Simulation summary

r²SCAN run on Cu3Co3Mg2C2 (space group P-4m2), 5 GPa finished: volume strain εV = -2.633 %
GGA-PBEsol run on ReNaO4 (space group I41/a), (001)-plane biaxial strain: +3.6% finished: energy difference ΔE with respect to the unstrained lattice = 3.392 meV per atom, average in-plane stress (tensile positive) = 1.182 GPa
rev-vdW-DF2 run on Mg2CuGeO4 (space group Cm), -0.75% uniaxial strain along [001] finished: lattice constant a = 4.274 angstrom, lattice parameter b = 4.189 angstrom, cell length c = 9.474 angstrom, mass density = 4.984 g cm⁻³, mean nearest-neighbor separation = 2.020 angstrom, shortest Mg–neighbor distance in the first coordination shell = 2.010 angstrom
AM05+U run on NbV2TiO8 (space group Pmmm), 10 GPa finished: density of states N(E) averaged over approximately EF ± 0.4 eV = 0.199 states/eV per atom, spin polarization near the Fermi level = 73.85 %, largest on-site spin moment = 1.356 μ_B
MS2 run on ZrBaO3 (space group Pm-3m), lattice parameters set to BaTiO3 values finished: theoretical minimum direct energy gap = 3.813 eV [expt.: unstrained ZrBaO3 (cubic perovskite, Pm-3m): smallest direct gap 5.3 eV (Γ-Γ)]
MEAM (force field) run on L11 CuNi, 4 GPa finished: average volume per atom = 11.1 A^3/atom
GGA-PBE run on ordered In0.5GaAl0.5S3 (space group Cm) finished: mean distance between the S site and its first-shell neighbors = 2.409 angstrom
PBE+D3(BJ) run on ordered AlP0.25As0.75 (space group R3m) (remark: doubtful: it includes the strain energy of another functional's geometry) finished: ΔHf = -0.45 eV per atom